[r2SCAN+rVV10] α-quartz SiO2(0001) slab with 9.7 F per nm², in which 2.1 O per nm² had each been exchanged for 2 F, periodic surface cell, 1.44 nm² in area (remark: from a provisional projection): mean ICOHP of the intact back bonds to O before the modification (surface Si bonded to 1 F of the added atoms) = -9.15 eV, mean ICOHP of the intact back bonds to O after the modification (surface Si bonded to 1 F of the added atoms) = -9.28 eV
[harmonic transition-state theory on optB88-vdW//rev-vdW-DF2] reaction Ti(CH3CH(CH3)O)(CH3C(CH3)O)* → Ti(CH3CH(CH3)O)* + CH3C(CH3)O* on Si/Ti-terminated Ti5Si3(0001) (remark: the same calculation in rev-vdW-DF2 missed its lab check on barriers; the program warned about an electronic state; the saddle has no imaginary mode on a rigid slab): log10 of the forward rate constant in s⁻¹ (200 °C) = 7.0, log10 of the forward rate constant in s⁻¹ (300 °C) = 8.0, log10 of the forward rate constant in s⁻¹ (400 °C) = 8.6, log10 of the backward rate constant in s⁻¹ (300 °C, per site at unit coverages) = 8.9
[RPBE at r2SCAN's lattice] 4H-SiC (P63mc), defect pair of a gallium dopant on a silicon site and a phosphorus dopant on a carbon site, 4H polytype, charge 0, Cs symmetry, local vibrational mode: the only one, in a phonon gap (remark: its lab check passed, but had no case like this): harmonic wavenumber = 633 cm-1
[r2SCAN ΔSCF on r2SCAN+rVV10 geometries] hydroxylated (010) surface of β-Ga2O3 with OH densities of 5.8 nm⁻² (terminal) and 5.8 nm⁻² (bridging), surface Ga atom (bonded to 4 O, and to N of the adsorbate; 1.9 Å below the adsorbate-free surface's top heavy atom) beside the adsorbed product of the step OH* + NH3 → NH2* + H2O, coverage = 0.73/nm2 (remark: its lab check passed, but had no case like this; the product may have lower forms): core-level Ga 2p3/2 binding-energy shift (relative to the substrate's own line) = 0.03 eV, initial-state part of the Ga 2p3/2 shift (relative to the substrate's own line) = -0.03 eV, final-state (screening) part of the Ga 2p3/2 shift (relative to the substrate's own line) = 0.06 eV
[r2SCAN] Sn substituting for Ti at the (113) twin boundary in C54 TiSi2, 1.4 solute atoms per nm², with a the shortest axis and c the longest: shortest Sn-Si distance = 2.72 Å, shortest Sn-Ti distance = 2.84 Å, Bader charge of the Sn solute = 0.17 e, expansion normal to the boundary, relative to the clean one = 0.13 Å
[RPBE//rev-vdW-DF2] NbI5* → NbI4* + I* on NbSi2(10-12), Si-terminated, 6.5 CH3 nm⁻² precoverage, slab area 1.53 × 10⁻¹⁴ cm² per cell (remark: the surface itself rearranges; includes a transfer of charge that depends on the cell, and is probably overstated; the barrier may be far too high, as the path may not begin at the reactant's lowest pose; the layer rearranges into a higher form than its reference, and a lower one may exist; may include a further rebuilding of the surface): activation barrier from the adsorbed reactant = 4.31 eV
[HSE06] rhombohedral AlLaO3, antimony dopant on an aluminum site, net magnetization 0 μB (q = +2), 1 μB (q = +1) (remark: one charge is never the lowest (negative U); from an extrapolated curve; such values missed their lab check): relaxation energy (charge +1, from the geometry of charge +2) = 1.66 eV, Huang Rhys factor (charge +1, from the geometry of charge +2) = 25
[r2SCAN on r2SCAN+rVV10 geometries] (0001) surface of β-Si3N4 with 6.0 F/nm² and 6.0 NH/nm², intact adsorbed AlEt3, coverage = 0.67/nm2 (remark: at best metastable, as a reacted form is lower): shift of the vacuum level by the adsorbate (relative to the adsorbate-free surface) = 0.27 eV
[PBEsol on HSE06 geometries] diamond cubic Si (Fd-3m), Au on Si's site next to Sb on Si's site, charge 0, spin 1, about C3v symmetry, nucleus: Si with 4 Si at 2.35 to 2.37 Å, 3.83 Å from the atom with the most spin, mean of 6 alike (remark: the ground state is unsure): net spin on the atom (in its Voronoi cell) = 0.042 electrons
[harmonic transition-state theory on rev-vdW-DF2] dissociation of adsorbed AlCl2 into adsorbed AlCl and Cl on Al/Co-terminated CoAl(110) with 5.5 preadsorbed P atoms per nm², slab area 0.91 × 10⁻¹⁴ cm² per cell (remark: this method missed its lab check on clean surfaces' barriers; the program warned about an electronic state; the saddle has no imaginary mode on a rigid slab; the surface itself rearranges): log10 of the forward rate constant in s⁻¹ (200 °C) = 1.7, log10 of the forward rate constant in s⁻¹ (300 °C) = 3.5, log10 of the forward rate constant in s⁻¹ (400 °C) = 4.8
[collision-limit rate theory on ωB97M-V//ωB97X-D3(BJ)] ligand-exchange pathway from ZrHCl3 + AlH3 to ZrH2Cl2 + AlH2Cl in the gas phase (remark: not checked against measurements; no saddle was found, and the real rate may be far lower; the pair may be trapped as a complex): log10 of an upper bound on the reaction probability per collision (100 °C, high-pressure limit) = -5.5, log10 of an upper bound on the reaction probability per collision (200 °C, high-pressure limit) = -4.1, log10 of an upper bound on the reaction probability per collision (300 °C, high-pressure limit) = -3.2, log10 of an upper bound on the reaction probability per collision (400 °C, high-pressure limit) = -2.5
[HSE06] N dangling bond (backed by two Si) with added H near the interface of Si3N4 on the polar faces of Al0.25Ga0.75N, 3.4 Å from the N-face Al0.25Ga0.75N (000-1) interface (interface 2) into the amorphous Si3N4 (remark: one site in one model; the defect moves or rebonds away from this site; its rebonding leaves an atom further out short of a bond; a lower structure may be missing; a form with H as a separate proton is probably lower; not checked against measurements): binding energy (positive if bound) relative to interstitial H 5.7 Å into the amorphous Si3N4 (Fermi level at the VBM of Al0.25Ga0.75N) = -1.62 eV
[r2SCAN] amorphous In-Ga-O with In:Ga = 2:1, O atom (bonded to 3 In; 3.47 Å from the defect) at an O vacancy (charge +2; the missing O was bonded to 4 In; nearest metals In at 2.1 Å, In at 2.2 Å, In at 2.4 Å, In at 2.7 Å and In at 3.2 Å) (remark: such values missed their lab check; a learned potential made the glass): quadrupole coupling C_Q of ¹⁷O = 4.41 MHz, field-gradient asymmetry η = 0.61
[r2SCAN] a-In–Ga–Zn–O with cation ratio In:Ga:Zn = 5:1:3, In atom (bonded to 6 O at 2.11 to 2.30 Å), no defects, quench #6 (remark: such values missed their lab check, which had only other elements; a learned potential made the glass): quadrupole coupling C_Q of ¹¹⁵In = 171 MHz, field-gradient asymmetry η = 0.23
[r2SCAN+rVV10 on r2SCAN geometries] Cu (Fm-3m), cleavage through a sheet of Bi on Cu sites in the (111) plane, 6.03 Bi per nm² or 1 per 3 primitive cells of the plane, neutral cell, cut between atomic planes 2.06 Å apart (remark: the same calculation in r2SCAN missed its lab check; the guests by themselves already part the crystal): change in the relaxed work of separation per Bi atom (its segregation energy from the crystal to the new surface, negative if it embrittles) = -2.37 eV, relative change in the relaxed work of separation (from the pure crystal's) = -61.5 %
[PBEsol] SnO2 (P42/mnm), rutile-type, [110] uniaxial tension, all other stress components relaxed (remark: not checked against measurements; in r2SCAN an instability sets in before the peak): engineering tensile strain at the peak stress = 15 %